Simulation summary

optB88-vdW//rev-vdW-DF2 run on MoO2Cl2* dissociation to MoO2Cl* + Cl* on CH3/Mo(321) with 7.2 CH3 species/nm², slab cell with a surface area of 1.11 nm² (remark: the same calculation in rev-vdW-DF2 missed its lab check on clean surfaces' barriers; the barrier may be too high, as the path starts above the reactants' lowest state; the layer rearranges into a higher form than its reference, and a lower one may exist; the search may have missed a lower arrangement of the layer; no saddle was found on the path) finished: E_max(proposed path) − E(gas-phase reactant) = -3.17 eV
ωB97X-D3(BJ) run on the transition state of the gas-phase abstraction TiF4 + GeH3 → TiF3 + GeH3F, doublet path finished: absolute frequency of the imaginary mode = 218 cm^-1, additional inter-reactant Ti–Ge bond distance = 2.74 Å, Mayer bond order of the extra titanium–germanium bond connecting the two reactant fragments = 0.52, overall charge on the first reactant's atoms by Hirshfeld (stockholder) partitioning = -0.29 e, total spin population on the atoms of the first reactant = 0.60
PBEsol run on rocksalt-structured ZnO with substitutional Co at a cation fraction of 16.7%, fully relaxed Zn40Co8O48 supercell, one special quasi-random structure (remark: the same calculation in r2SCAN+rVV10 missed its lab check; a structure has almost no gap, so the k-mesh may be too coarse) finished: energy difference from the wurtzite phase, E − E_wurtzite = 191.7 meV per formula unit
r²SCAN ΔSCF on r²SCAN+rVV10 geometries run on adsorbate-free Co(0001), surface Co atom (bonded to 9 Co, and to C of the adsorbate; level with the adsorbate-free surface's top heavy atom; one of 2 alike) beside intact adsorbed C2H4, at a coverage of 1.19/nm² (remark: its calibration, in a metal, may not carry over; about the mean of a spin-split line) finished: E_B(Co 2p3/2) (E_F = 0, calibrated to one experimental line) = 778.33 eV